{"compound": "gaseous SiCl3(acac)", "system": "acac: acetylacetonato", "method": "PBE0-D3(BJ)", "shortest Si-Cl bond length (center to ligand) [angstrom]": 2.064, "largest Si-Cl separation between central Si and a ligand Cl [angstrom]": 2.116, "shortest Si-O bond length (center to ligand) [angstrom]": 1.719, "largest Si-O separation between central Si and a ligand O [angstrom]": 1.869, "intrinsic atomic orbital partial charge on the central silicon [e]": 1.32, "atoms-in-molecules (AIM) charge of the central Si atom [e]": 3.08}
{"compound": "gaseous SiCl3(dmp)⁺", "system": "doublet, cation of: trichloro(3-dimethylaminopropyl)silane", "method": "ωB97X-D3(BJ)", "shortest center-to-ligand Si-Cl distance [angstrom]": 2.008, "longest Si(center)–Cl(ligand) distance [angstrom]": 2.049, "Si(center)–C(ligand) distance [angstrom]": 1.856, "Si–N separation [angstrom]": 3.664, "minimum C-Si-Cl angle [deg]": 109, "largest ∠C–Si–Cl [deg]": 111}
{"compound": "gaseous SiCl4(PMe3)⁺", "system": "doublet, in loosely held pieces, cation of: tetrachloro(trimethylphosphine)silicon", "method": "ωB97X-D3(BJ)", "Si-Cl distance (min.) [angstrom]": 1.989, "Si–P separation [angstrom]": 3.499}
{"compound": "gaseous SiCl2(SMe2)", "method": "PBE0-D3(BJ)", "shortest Si-Cl bond length (center to ligand) [angstrom]": 2.136, "largest Si-Cl separation between central Si and a ligand Cl [angstrom]": 2.147, "d_Si-S (central atom-ligand bond) [angstrom]": 2.447, "intrinsic atomic orbital partial charge on the central silicon [e]": 0.40, "atoms-in-molecules (AIM) charge of the central Si atom [e]": 1.43}
{"compound": "gaseous SiCl2(OMe2)", "system": "name: dichloro(dimethyl ether)silicon", "method": "ωB97X-D3(BJ)", "shortest center-to-ligand Si-Cl distance [angstrom]": 2.117, "longest Si(center)–Cl(ligand) distance [angstrom]": 2.134, "Si–O separation [angstrom]": 2.014, "θ_Cl-Si-Cl [deg]": 100, "minimum Cl-Si-O angle [deg]": 91, "largest ∠Cl–Si–O [deg]": 93}
{"compound": "gaseous SiCl3Br⁻", "system": "doublet, anion of: bromotrichlorosilane", "method": "ωB97X-D3(BJ)", "shortest center-to-ligand Si-Cl distance [angstrom]": 2.105, "longest Si(center)–Cl(ligand) distance [angstrom]": 2.216, "Si–Br separation [angstrom]": 2.472, "minimum Br-Si-Cl angle [deg]": 97, "largest ∠Br–Si–Cl [deg]": 155, "smallest ∠(Cl–Si–Cl) [deg]": 98}
{"compound": "gaseous SiCl2(PMe3)⁻", "system": "doublet, anion of: dichloro(trimethylphosphine)silicon", "method": "ωB97X-D3(BJ)", "shortest center-to-ligand Si-Cl distance [angstrom]": 2.364, "longest Si(center)–Cl(ligand) distance [angstrom]": 2.803, "Si–P separation [angstrom]": 2.325, "θ_Cl-Si-Cl [deg]": 163, "minimum Cl-Si-P angle [deg]": 73, "largest ∠Cl–Si–P [deg]": 89}
{"compound": "gaseous SiCl3(NMe2)⁻", "system": "doublet, anion of: trichloro(dimethylamino)silane", "method": "ωB97X-D3(BJ)", "shortest center-to-ligand Si-Cl distance [angstrom]": 2.121, "longest Si(center)–Cl(ligand) distance [angstrom]": 2.286, "Si–N separation [angstrom]": 1.744, "smallest ∠(Cl–Si–Cl) [deg]": 96, "largest Cl–Si–Cl bond angle [deg]": 155, "minimum Cl-Si-N angle [deg]": 97}
{"compound": "gaseous SiCl3(OCH2CF3)⁻", "system": "doublet, anion of: trichloro(2,2,2-trifluoroethoxy)silane", "method": "ωB97X-D3(BJ)", "shortest center-to-ligand Si-Cl distance [angstrom]": 2.126, "longest Si(center)–Cl(ligand) distance [angstrom]": 2.288, "Si–O separation [angstrom]": 1.676, "smallest ∠(Cl–Si–Cl) [deg]": 97, "largest Cl–Si–Cl bond angle [deg]": 158, "minimum Cl-Si-O angle [deg]": 94}